{"compound": "gaseous MoH2Cl4⁺", "system": "doublet, in loosely held pieces, cation of: tetrachlorodihydridomolybdenum", "method": "ωB97X-D3(BJ)", "smallest Mo–H separation [Å]": 3.338, "smallest Mo–Cl separation [Å]": 2.154}
{"compound": "gaseous MoH2F3⁺", "system": "triplet, rearranged, cation of: trifluorodihydridomolybdenum", "method": "ωB97X-D3(BJ)", "smallest Mo–H separation [Å]": 1.963, "smallest Mo–F separation [Å]": 1.801}